Q: What does PET-OMat-S (machine-learned potential) give for ScCrB4 (No. 65) (remark: without LO-TO splitting)?
A: The highest zone-center phonon frequency is 994 cm⁻¹.

Q: What does DFT-PBEsol give for half-Heusler YNiBi (+2% (001) biaxial strain) (remark: without LO-TO splitting)?
A: The highest zone-center phonon frequency is 181 cm⁻¹.

Task: estimate the DFT-PBEsol result for Mg6TiO8 (No. 225) (+1% axial strain in the [001] direction) (remark: without LO-TO splitting).
Answer: highest zone-center phonon frequency 648 cm⁻¹

Task: estimate the DFT-PBEsol result for BeZn3Te3S (R3m) (remark: without LO-TO splitting).
Answer: highest zone-center phonon frequency 443 cm⁻¹

Q: What does MACE-MPA-0 (machine-learned potential) give for Fe4Ga5Si3 (No. 5) (remark: without LO-TO splitting)?
A: The highest zone-center phonon frequency is 381 cm⁻¹.

Q: What does MACE-MPA-0 (machine-learned potential) give for MgY2SiO6 (No. 148) (remark: without LO-TO splitting)?
A: The highest zone-center phonon frequency is 719 cm⁻¹.

Q: What does DFT-PBEsol give for Nb4W2PtCu (No. 166) (remark: without LO-TO splitting)?
A: The highest zone-center phonon frequency is 206 cm⁻¹.

Task: estimate the DFT-PBEsol result for ZrSn5Ga2O2 (Amm2) (remark: without LO-TO splitting).
Answer: highest zone-center phonon frequency 536 cm⁻¹

Task: estimate the SevenNet-l3i5 (machine-learned potential) result for TaV5C4 (No. 83) (remark: without LO-TO splitting).
Answer: highest zone-center phonon frequency 612 cm⁻¹

Q: What does MACE-MPA-0 (machine-learned potential) give for a two-dimensional (2D) nanosheet of AlSe (+1% in-plane biaxial strain) (remark: without LO-TO splitting)?
A: The highest zone-center phonon frequency is 417 cm⁻¹.

Task: estimate the DFT-HSE06 result for Zr6PdSe2 (P-62m) (remark: without LO-TO splitting).
Answer: highest zone-center phonon frequency 235 cm⁻¹

Task: estimate the DFT-PBEsol result for LiNi2 (No. 227) (remark: without LO-TO splitting).
Answer: highest zone-center phonon frequency 407 cm⁻¹

Q: What does PET-OMat-S (machine-learned potential) give for WCr10 (No. 12) (remark: without LO-TO splitting)?
A: The highest zone-center phonon frequency is 340 cm⁻¹.

Q: What does CHGNet 0.3.0 (machine-learned potential) give for CuMn2IO6 (No. 146) (remark: without LO-TO splitting)?
A: The highest zone-center phonon frequency is 500 cm⁻¹.

Task: estimate the PET-OMat-S (machine-learned potential) result for SmAlH6 (No. 166) (remark: without LO-TO splitting).
Answer: highest zone-center phonon frequency 1678 cm⁻¹

Task: estimate the GFN1-xTB (tight binding) result for Al5As4Bi (No. 82) (remark: without LO-TO splitting).
Answer: highest zone-center phonon frequency 336 cm⁻¹